Simulation summary

crystal	symmetry	system	theory	remark	volume [Å³/atom]
intermetallic CoPd4Ni2Cu	P4mm, #99	biaxial ε∥ = +1%, (001) plane	HSE	doubtful: it relaxed to a cell whose proportions differ from the given one's by over 8%	13.7